bare ruthenium(0001), reaction [C6H6N]* + Ru(PhEt)(Et-chd) → [C6H6N]Ru(PhEt)* + Et-chd (Ru(PhEt)(Et-chd) = (1-ethyl-1,4-cyclohexadiene)(ethylbenzene)ruthenium) at a full inhibitor layer of aniline (bound by aniline → C6H6N* + ½ H2; 1.9 per nm²), less one molecule per cell,, 1.57 nm² surface unit cell
functional: rev-vdW-DF2//r²SCAN+rVV10
remark: not checked against measurements; from a constrained structure, not a true saddle
ΔE‡ relative to the separated reactants: 0.76 eV
reaction barrier from the adsorbed state: 3.26 eV

amorphous Al2O3 with 7.2 OH per nm², reaction O-H* + Mo(MeCp)(CO)2(NO) → O-Mo(CO)2(NO)* + MeCpH (Mo(MeCp)(CO)2(NO) = dicarbonyl(methylcyclopentadienyl)(nitrosyl)molybdenum) at a full inhibitor layer of aniline (bound by aniline + OH* → C6H6N* + H2O; 4.5 per nm²), 1.11 nm² cell
functional: optB88-vdW//r²SCAN+rVV10
remark: not checked against measurements; from a constrained structure, not a true saddle; one patch of a glass that a learned potential made; the slab has a lower form
ΔE‡ relative to the separated reactants: 6.98 eV
reaction barrier from the adsorbed state: 7.74 eV
transition-state energy difference between the inhibited and uninhibited surfaces (inhibited − uninhibited, each at its best site): 6.99 eV